First-principles data

DFT-r2SCAN predicts that Heusler SnAg2Li (Fm-3m, #225) has a density of states within about 0.4 eV of the Fermi level of 0.232 states/eV per atom.